Computed values

rhombohedral Ga$_7$P$_3$N$_3$Sb (R3m) by DFT (r2SCAN) → density of states N(E) averaged over approximately E$_F$ ± 0.4 eV 0.097 states/eV per atom
Cs4BiAsSb4 (Fmm2) by hybrid DFT (HSE06) → calculated bandgap 0.65 eV
rhombohedral Cu$_2$Si (R-3m) by HISS → calculated bandgap 0.00 eV
orthorhombic RhCoLa$_2$Si$_6$ (Amm2) by HISS → calculated bandgap 0.00 eV
monoclinic HgCd$_2$MgSSe$_3$ (Pm) by hybrid DFT (HSE06) → mean atomic volume 27.5 A^3/atom
tetragonal AgLiZr (P4/nmm) by DFT (r2SCAN) → density of states N(E) averaged over approximately E$_F$ ± 0.2 eV 0.345 states/eV per atom, ħω_p (directional average) 3.366 eV, in-plane Drude plasma frequency 3.324 eV, Drude plasma energy ħω_p along the c axis 3.450 eV, ρ × λ (directional average) 24.47 10⁻¹⁶ Ω m², ab-plane ρ × λ 25.70 10⁻¹⁶ Ω m²
K2Na2SnO4 (C2/m), on the lattice of K2Na2PbO4 by hybrid DFT (HSE06) → calculated bandgap 2.69 eV
trigonal PtSi$_4$C$_4$Sn (P3m1), (11-20) plane strained biaxially by +1.5% by HSE12s+SOC → mean atomic volume 12.8 A^3/atom
tetragonal Fr$_2$PI$_4$Br (I4mm) by DFT-PBEsol → v$_t$ (polycrystal) 0.979 km/s, θ$_D$^el 90.83 K
BaInO6I (P312) by GAM → bulk modulus B$_0$ 77 GPa
rhombohedral SbAl$_3$BAs$_5$ (R3m) by DFT-PBEsol → enthalpy of formation -0.01 eV/atom
rhombohedral SnSc$_2$MgO$_6$ (R3) by r2SCAN+D3(BJ)-ATM → calculated bandgap 4.55 eV